Within PBEsol + Landauer transport, F at the Σ9 (114)[1$\bar{1}$0] symmetric tilt grain boundary in bcc Mo (at interstitial sites, 2.37 atoms nm⁻² of solute) (remark: the same calculation in r2SCAN missed its lab check on pure metals' clean boundaries) is found to have a solute contribution to the specific grain boundary resistance of 0.106 fΩ m², an ASR (area-specific resistance) of 0.947 fΩ m², a mean electron reflectivity of 54.5 % and a Landauer–Büttiker conductance per unit area of 0.5757 ×10¹⁵ S/m².
Within a collision-limit estimate on PBE0-D3(BJ), the gas-phase reaction Co(MeCp)(C4H6) → Co(MeCp) + butadiene (C4H6: butadiene) (remark: not checked against measurements) is found to have a log10 k$_∞$ (s⁻¹), upper bound, 200 °C of -5.6, a log10 k$_∞$ (s⁻¹), upper bound, 300 °C of -1.0 and a log10 k$_∞$ (s⁻¹), upper bound, 400 °C of 2.2.